Q: What does harmonic transition-state theory on RPBE//rev-vdW-DF2 give for the reaction cyclo[CCCH2CHCCHCH2CH]* → cyclo[CCCHCH2CHCCHCH]* + H* on Pt(111)?
A: The log10 of the rate constant of the forward reaction in s⁻¹ at 200 °C is 3.2, the log10 of the rate constant of the forward reaction in s⁻¹ at 300 °C is 5.0, the log10 of the rate constant of the forward reaction in s⁻¹ at 400 °C is 6.3 and the log10 of the reverse reaction rate per site in s⁻¹ at unit coverages and 300 °C is 5.3.

Task: estimate the harmonic transition-state theory on optB88-vdW//rev-vdW-DF2 result for the reaction Rh(CH2CHCHCH2)(Cp)* → Rh(CH2CHCCH2)(Cp)* + H* on Rh(111) precovered with 12.7 H per nm² (1.57 nm² surface supercell) (remark: the same calculation in rev-vdW-DF2 missed its lab check on clean surfaces' barriers; an adsorbate's ring lies on the surface, and has nearly left its metal; an adsorbed state may be short-lived; the barrier may be too high, as the path starts above the reactants' lowest state; may be too fast, as any rise to the separated fragments isn't counted).
Answer: log10 of the rate constant of the forward reaction in s⁻¹ at 200 °C -3.4, log10 of the rate constant of the forward reaction in s⁻¹ at 300 °C -0.5 and log10 of the rate constant of the forward reaction in s⁻¹ at 400 °C 1.5

Q: What does harmonic transition-state theory on optB88-vdW//rev-vdW-DF2 give for the reaction (Cp)* → CHCHCHCHCH* on Al-terminated NiAl(100) (remark: the same calculation in rev-vdW-DF2 missed its lab check on barriers)?
A: The log10 of the rate constant of the forward reaction in s⁻¹ at 200 °C is -2.5, the log10 of the rate constant of the forward reaction in s⁻¹ at 300 °C is 0.3, the log10 of the rate constant of the forward reaction in s⁻¹ at 400 °C is 2.3 and the lg(k$_{rev}$/s⁻¹) at 300 °C is 0.5.

Q: What does harmonic transition-state theory on rev-vdW-DF2 give for *Al(C$_{2}$H$_{5}$)$_{3}$ decomposition to *Al(C$_{2}$H$_{5}$)$_{2}$ + *C$_{2}$H$_{5}$ over the Al-terminated (110) facet of Al$_{3}$Ta already covered by 5.0 I adatoms per nm² (1.4 nm² surface supercell) (remark: this method missed its lab check on clean surfaces' barriers; an adsorbed state may be short-lived; the saddle has no imaginary mode on a rigid slab; may be too fast, as any rise to the separated fragments isn't counted)?
A: The log10 of the rate constant of the forward reaction in s⁻¹ at 200 °C is 10.3, the log10 of the rate constant of the forward reaction in s⁻¹ at 300 °C is 10.4 and the log10 of the rate constant of the forward reaction in s⁻¹ at 400 °C is 10.5.

Task: estimate the harmonic transition-state theory on RPBE//rev-vdW-DF2 result for the elementary step Ta(N(CH$_{3}$)$_{2}$)5(NH$_{3}$)* → Ta(N(CH$_{3}$)$_{2}$)5* + NH$_{3}$* on the N-terminated ε-TaN(10-11) surface.
Answer: log10 of the rate constant of the forward reaction in s⁻¹ at 200 °C -4.3, log10 of the rate constant of the forward reaction in s⁻¹ at 300 °C -1.6 and log10 of the rate constant of the forward reaction in s⁻¹ at 400 °C 0.2

Task: estimate the harmonic transition-state theory on rev-vdW-DF2 result for the reaction SiBr2N(CH3)2* → N(CH3)2* + SiBr2* on Si-terminated HfSi(210) (axes b < c < a) (remark: this method missed its lab check on barriers; a bond is so stretched that an adsorbate may be little more than its pieces; the barrier may be far too high, as the path may not begin at the reactant's lowest pose).
Answer: log10 of the rate constant of the forward reaction in s⁻¹ at 200 °C 1.3, log10 of the rate constant of the forward reaction in s⁻¹ at 300 °C 3.4 and log10 of the rate constant of the forward reaction in s⁻¹ at 400 °C 4.9

Q: What does harmonic transition-state theory on optB88-vdW//rev-vdW-DF2 give for the reaction Ir(hfac)(CO)$_{2}$* → Ir(CF$_{3}$C(O)CC(CF$_{3}$)O)(CO)$_{2}$* + H* on Ir(211) precovered with 7.7 O per nm² (1.82 nm² cell, hfac: hexafluoroacetylacetonate) (remark: the same calculation in rev-vdW-DF2 missed its lab check on clean surfaces' barriers; the barrier may be far too high, as the path may not begin at the reactant's lowest pose; may be too fast, as any rise to the separated fragments isn't counted)?
A: The log10 of the rate constant of the forward reaction in s⁻¹ at 200 °C is -17.6, the log10 of the rate constant of the forward reaction in s⁻¹ at 300 °C is -12.4, the log10 of the rate constant of the forward reaction in s⁻¹ at 400 °C is -8.7 and the log10 of the unblocked reaction probability per gas-surface encounter at 300 °C (no blocking by the layer) is -17.3.

Q: What does harmonic transition-state theory on r2SCAN+rVV10//rev-vdW-DF2 give for the reaction Ni(EtCp)2* + O* → Ni(EtCp)* + cyclo[C(CH2CH3)(O)CHCHCHCH]* on Ni(111) (remark: the same calculation in rev-vdW-DF2 missed its lab check on barriers; the path may rise further; only an estimate, as no saddle converged)?
A: The log10 of the forward rate coefficient in s⁻¹ per surface site at 200 °C, for unit coverages of the reactants is 8.6, the log10 of the forward rate coefficient in s⁻¹ per surface site at 300 °C, for unit coverages of the reactants is 9.2, the log10 of the forward rate coefficient in s⁻¹ per surface site at 400 °C, for unit coverages of the reactants is 9.6 and the log10 of the reverse reaction rate per site in s⁻¹ at unit coverages and 300 °C is 3.5.

Q: What does harmonic transition-state theory on r2SCAN+rVV10//rev-vdW-DF2 give for the reaction Ru(tmm)(CO)* → Ru(CO)* + tmm* on Al/Ru-terminated RuAl(110) (tmm: trimethylenemethane) (remark: the same calculation in rev-vdW-DF2 missed its lab check on barriers; no saddle, and the path may rise further; the slab's lower magnetic state isn't used)?
A: The log10 of the rate constant of the forward reaction in s⁻¹ at 200 °C is 4.4, the log10 of the rate constant of the forward reaction in s⁻¹ at 300 °C is 5.8, the log10 of the rate constant of the forward reaction in s⁻¹ at 400 °C is 6.9 and the log10 of the reverse reaction rate per site in s⁻¹ at unit coverages and 300 °C is 12.4.

Q: What does harmonic transition-state theory on rev-vdW-DF2 give for the reaction Mo(PhMe)2* → Mo(cyclo[C(CH2)CHCHCHCHCH])(PhMe)* + H* on Mo(110) precovered with 9.1 NH per nm² (1.75 nm² surface supercell) (remark: this method missed its lab check on clean surfaces' barriers; the layer has a lower arrangement that the search missed; the barrier may be too high, as the path starts above the reactants' lowest state; the layer rearranges into a higher form than its reference, and a lower one may exist; may be too fast, as any rise to the separated fragments isn't counted)?
A: The log10 of the rate constant of the forward reaction in s⁻¹ at 200 °C is 5.8, the log10 of the rate constant of the forward reaction in s⁻¹ at 300 °C is 7.1 and the log10 of the rate constant of the forward reaction in s⁻¹ at 400 °C is 8.0.

Task: estimate the harmonic transition-state theory on optB88-vdW//rev-vdW-DF2 result for loss of one H atom from adsorbed C$_{2}$H$_{6}$ to the surface, forming C$_{2}$H$_{5}$* and H*, on Si-terminated Mo$_{5}$Si$_{3}$(110) (remark: the same calculation in rev-vdW-DF2 missed its lab check on barriers; the barrier may be too low, as DFT didn't follow the whole path).
Answer: log10 of the rate constant of the forward reaction in s⁻¹ at 200 °C 0.6, log10 of the rate constant of the forward reaction in s⁻¹ at 300 °C 2.3, log10 of the rate constant of the forward reaction in s⁻¹ at 400 °C 3.5, log10 of the reverse reaction rate per site in s⁻¹ at unit coverages and 300 °C 1.8 and log10 of the reaction probability per gas-surface collision at 300 °C -8.9

Task: estimate the harmonic transition-state theory on rev-vdW-DF2 result for the Al(CH$_{3}$)$_{2}$Cl–Cl bond-breaking step Al(CH$_{3}$)$_{2}$Cl$_{2}$* → Al(CH$_{3}$)$_{2}$Cl* + Cl* on Al-terminated D023-ZrAl$_{3}$(110) (remark: this method missed its lab check on barriers).
Answer: log10 of the rate constant of the forward reaction in s⁻¹ at 200 °C 7.5, log10 of the rate constant of the forward reaction in s⁻¹ at 300 °C 8.4, log10 of the rate constant of the forward reaction in s⁻¹ at 400 °C 9.0 and log10 of the reverse reaction rate per site in s⁻¹ at unit coverages and 300 °C 5.5

Q: What does harmonic transition-state theory on RPBE//rev-vdW-DF2 give for the splitting of surface-bound SiCl$_{4}$ into surface-bound SiCl$_{3}$ and one chlorine adatom on the Si termination of C54-TiSi$_{2}$(111) precovered with N(CH$_{3}$)$_{2}$ at an areal density of 3.7 nm⁻² (1.36 nm² surface supercell) (remark: the barrier may be too high, as the path starts above the reactants' lowest state; may be too fast, as any rise to the separated fragments isn't counted; the reactant is unbound in this method, so this means little)?
A: The log10 of the rate constant of the forward reaction in s⁻¹ at 200 °C is -9.4, the log10 of the rate constant of the forward reaction in s⁻¹ at 300 °C is -5.5 and the log10 of the rate constant of the forward reaction in s⁻¹ at 400 °C is -2.7.

Q: What does harmonic transition-state theory on optB88-vdW//rev-vdW-DF2 give for the AlH(CH$_{3}$)I* → AlH(CH$_{3}$)* + I* step on the (101) face of Al/Cu-terminated θ-CuAl$_{2}$ (remark: the same calculation in rev-vdW-DF2 missed its lab check on barriers; the saddle has no imaginary mode on a rigid slab)?
A: The log10 of the rate constant of the forward reaction in s⁻¹ at 200 °C is 12.4, the log10 of the rate constant of the forward reaction in s⁻¹ at 300 °C is 12.4, the log10 of the rate constant of the forward reaction in s⁻¹ at 400 °C is 12.5, the log10 of the reverse reaction rate per site in s⁻¹ at unit coverages and 300 °C is 11.4 and the log10 of the reaction probability per gas-surface collision at 300 °C is 0.0.

Q: What does harmonic transition-state theory on rev-vdW-DF2 give for surface reaction Mo(C$_{6}$H$_{6}$)$_{2}$* → Mo(C$_{6}$H$_{6}$)* + C$_{6}$H$_{6}$* over Si-terminated tetragonal MoSi$_{2}$(112) pre-covered by 4.8 adsorbed CH$_{3}$ per square nanometre (1.65 nm² surface supercell) (remark: this method missed its lab check on clean surfaces' barriers; the barrier may be too high, as the path starts above the reactants' lowest state; the layer rearranges into a higher form than its reference, and a lower one may exist; the path may rise further; only an estimate, as no saddle converged; may be too fast, as any rise to the separated fragments isn't counted)?
A: The log10 of the rate constant of the forward reaction in s⁻¹ at 200 °C is 2.6, the log10 of the rate constant of the forward reaction in s⁻¹ at 300 °C is 4.1, the log10 of the rate constant of the forward reaction in s⁻¹ at 400 °C is 5.2 and the log10 of the unblocked reaction probability per gas-surface encounter at 300 °C (no blocking by the layer) is -8.2.

Task: estimate the harmonic transition-state theory on RPBE//rev-vdW-DF2 result for the reaction Ni(iPr-dad)2* → Ni(iPr-dad)* + iPr-dad* on Ni/Si-terminated NiSi(111) precovered with 3.9 Cl per nm² (1.54 nm² cell, iPr-dad: 1,4-diisopropyl-1,4-diazabutadiene) (remark: includes a transfer of charge that depends on the cell, and is probably overstated; the search may have missed a lower arrangement of the layer; may be too fast, as any rise to the separated fragments isn't counted; the reactant is unbound in this method, so this means little).
Answer: log10 of the rate constant of the forward reaction in s⁻¹ at 200 °C -3.7, log10 of the rate constant of the forward reaction in s⁻¹ at 300 °C -0.6 and log10 of the rate constant of the forward reaction in s⁻¹ at 400 °C 1.6

Task: estimate the harmonic transition-state theory on optB88-vdW//rev-vdW-DF2 result for the reaction RuO(EtCp)* → Ru(EtCp)* + O* on Ru(10-15) precovered with 11.8 O per nm² (1.35 nm² cell) (remark: the same calculation in rev-vdW-DF2 missed its lab check on clean surfaces' barriers; the layer rearranges into a higher form than its reference, and a lower one may exist; the search may have missed a lower arrangement of the layer; may be too fast, as any rise to the separated fragments isn't counted).
Answer: log10 of the rate constant of the forward reaction in s⁻¹ at 200 °C 2.7, log10 of the rate constant of the forward reaction in s⁻¹ at 300 °C 4.5 and log10 of the rate constant of the forward reaction in s⁻¹ at 400 °C 5.7

Q: What does harmonic transition-state theory on rev-vdW-DF2 give for the reaction CH3CH(CH3)NH* → CH3CH(CH3)N* + H* on Al/Cu-terminated η2-CuAl(001) (axes b < c < a) (remark: this method missed its lab check on barriers)?
A: The log10 of the rate constant of the forward reaction in s⁻¹ at 200 °C is -0.3, the log10 of the rate constant of the forward reaction in s⁻¹ at 300 °C is 2.1, the log10 of the rate constant of the forward reaction in s⁻¹ at 400 °C is 3.8 and the log10 of the reverse reaction rate per site in s⁻¹ at unit coverages and 300 °C is 7.0.

Task: estimate the harmonic transition-state theory on RPBE//rev-vdW-DF2 result for the decomposition of surface-bound Si$_{2}$Cl$_{6}$ to surface-bound SiCl$_{2}$SiCl$_{3}$ and Cl on Si-terminated ZrSi$_{2}$(021) (c < a < b) (remark: an adsorbed state has a lower form, perhaps behind a barrier; DFT didn't follow the whole path; the reactant is unbound in this method, so this means little).
Answer: log10 of the rate constant of the forward reaction in s⁻¹ at 200 °C 4.3, log10 of the rate constant of the forward reaction in s⁻¹ at 300 °C 5.6 and log10 of the rate constant of the forward reaction in s⁻¹ at 400 °C 6.6

Task: estimate the harmonic transition-state theory on RPBE//rev-vdW-DF2 result for the surface reaction IrCl(CO)$_{3}$(ads) → Ir(CO)$_{3}$(ads) + Cl(ads) on Al/Ir-terminated IrAl(110) with 15.6 Ir adatoms per nm² (1.02 nm² surface supercell) (remark: it may split as it lands; may be too fast, as any rise to the separated fragments isn't counted).
Answer: log10 of the rate constant of the forward reaction in s⁻¹ at 200 °C 11.6, log10 of the rate constant of the forward reaction in s⁻¹ at 300 °C 11.8 and log10 of the rate constant of the forward reaction in s⁻¹ at 400 °C 12.0

Q: What does harmonic transition-state theory on RPBE//rev-vdW-DF2 give for the reaction SiH3CH3* → SiH2CH3* + H* on Si-terminated CoSi2(111) precovered with 2.7 Me-amd per nm² (1.49 nm² cell, Me-amd: N,N'-dimethylacetamidinate) (remark: the layer rearranges into a lower form than its reference; the layer has a lower arrangement that the search missed; counts from the reactant's rearranged layer; the top may be too high, as its layer is in a higher form than the reactant's; the reactant is unbound in this method, so this means little)?
A: The log10 of the rate constant of the forward reaction in s⁻¹ at 200 °C is -5.6, the log10 of the rate constant of the forward reaction in s⁻¹ at 300 °C is -2.8 and the log10 of the rate constant of the forward reaction in s⁻¹ at 400 °C is -0.8.

Q: What does harmonic transition-state theory on RPBE//rev-vdW-DF2 give for the reaction Sc(MeCp)3* → Sc(cyclo[C(CH2)CHCHCHCH])(MeCp)2* + H* on Al/Sc-terminated Al3Sc(111) precovered with 2.0 (MeCp) per nm² (2.03 nm² cell) (remark: the surface itself rearranges; may be too fast, as any rise to the separated fragments isn't counted; the reactant is unbound in this method, so this means little)?
A: The log10 of the rate constant of the forward reaction in s⁻¹ at 200 °C is 4.4, the log10 of the rate constant of the forward reaction in s⁻¹ at 300 °C is 5.9 and the log10 of the rate constant of the forward reaction in s⁻¹ at 400 °C is 7.1.

Task: estimate the harmonic transition-state theory on r2SCAN+rVV10//rev-vdW-DF2 result for Ni(CH$_{2}$CHCH$_{2}$)$_{2}$* scission to Ni(CH$_{2}$CHCH$_{2}$)(CH$_{2}$CHCH)* + H* on Si-terminated NiSi$_{2}$ (111) precovered by 7.8 H nm⁻² (1.15 nm² surface supercell) (remark: the same calculation in rev-vdW-DF2 missed its lab check on clean surfaces' barriers; the layer rearranges into a higher form than its reference, and a lower one may exist; the barrier may be too high, as the path starts above the reactants' lowest state; may be too fast, as any rise to the separated fragments isn't counted).
Answer: log10 of the rate constant of the forward reaction in s⁻¹ at 200 °C -3.8, log10 of the rate constant of the forward reaction in s⁻¹ at 300 °C -0.9 and log10 of the rate constant of the forward reaction in s⁻¹ at 400 °C 1.1

Q: What does harmonic transition-state theory on RPBE//rev-vdW-DF2 give for the reaction Ni(CH3NC(CH3)NCH2)(Me-amd)* → Ni(Me-amd)* + CH3NC(CH3)NCH2* on Al-terminated Ni2Al3(10-11) (Me-amd: N,N'-dimethylacetamidinate)?
A: The log10 of the rate constant of the forward reaction in s⁻¹ at 200 °C is 7.8, the log10 of the rate constant of the forward reaction in s⁻¹ at 300 °C is 8.9, the log10 of the rate constant of the forward reaction in s⁻¹ at 400 °C is 9.7 and the log10 of the reverse reaction rate per site in s⁻¹ at unit coverages and 300 °C is -1.2.